When an O atom (bonded to 1 In and 2 Zn; 3.50 Å from the defect) at an O vacancy holding one H (charge -1; as H on metal; the missing O was bonded to 1 Ga and 3 Zn; nearest metals Zn at 2.0 Å, Ga at 2.2 Å, Zn at 2.5 Å, Zn at 2.5 Å and Zn at 2.7 Å) in amorphous InGaZnO4 of low density (5.53 g/cm³) is calculated with DFT-r2SCAN (remark: not checked against measurements; a learned potential made the glass; it may ionize in a larger cell; metals trap two of the electrons, and in HSE06 such forms are almost never as stable as charge +1; without the cell's charged background, about 0.2 eV higher per unit of positive charge; with the core hole its sign may differ), the ΔEB(O 1s, initial state) with respect to the pristine-film O average is -0.84 eV and the O 1s binding energy shift in the initial-state approximation, relative to the same atom without the defect is -0.13 eV.